DFT results

1. the reaction AlHI2* → AlI2* + H* on Al-terminated D023-ZrAl3(110): optB88-vdW//rev-vdW-DF2 (remark: the same calculation in rev-vdW-DF2 missed its lab check) E_a from the adsorbed reactant 0.32 eV, transition-state level on the energy profile, with the gas-phase reactant as zero -2.19 eV
2. dissociation of Rh(acac)3* into Rh(acac)2* and acac* on Rh(211) with 11.2 preadsorbed B atoms per nm², 1.78 nm² cell, acac: acetylacetonate: r²SCAN+rVV10//rev-vdW-DF2 (remark: the same calculation in rev-vdW-DF2 missed its lab check on clean surfaces' barriers; the surface itself rearranges; the energy of spin polarization is rev-vdW-DF2's; DFT didn't follow the whole path; the slab's lower magnetic state isn't used) E_a from the adsorbed reactant 1.31 eV
3. reaction N2* → 2 N* on Si-terminated tetragonal WSi2(112) precovered with 14.5 Si per nm², 1.24 nm² of surface per periodic cell: optB88-vdW//rev-vdW-DF2 (remark: the same calculation in rev-vdW-DF2 missed its lab check on clean surfaces' barriers; the surface itself rearranges; the layer rearranges into a lower form than its reference; an adsorbed state may be short-lived; the barrier may be far too high, as the path may not begin at the reactant's lowest pose; the search may have missed a lower arrangement of the layer) E_a from the adsorbed reactant 0.93 eV
4. CH3C(O)O* → CH2C(O)O* + H* on Pt(111): r²SCAN+rVV10//rev-vdW-DF2 (remark: the same calculation in rev-vdW-DF2 missed its lab check) E_a from the adsorbed reactant 1.34 eV